Simulation summary

Q: What does r2SCAN shifted to the HSE06 gap give for Ag2PdO2 (Immm, orthorhombic)?
A: The theoretical E_onset − Eg is 1.30 eV, the direct absorption edge (α = 10 μm⁻¹) is 2.70 eV, the α_dir(589 nm) is 0.00 per μm and the ideal solar cell efficiency η (thickness L = 0.5 μm, direct absorption) is 5.4 %.

Q: What does r2SCAN+rVV10 shifted to the HSE06 gap give for KRuCl6 (R-3, rhombohedral)?
A: The theoretical E_onset − Eg is 0.03 eV, the direct absorption edge (α = 10 μm⁻¹) is 1.88 eV, the α_dir(589 nm) is 30 per μm and the ideal solar cell efficiency η (thickness L = 0.5 μm, direct absorption) is 25.8 %.